When a (110)-oriented film of As4 Cu1 Pd1 Sr2 (thickness t ≈ 8 Å (ordered-cell indices), Ni substitution at the outermost Pd sites) is calculated with r2SCAN meta-GGA, the WF is 3.72 eV.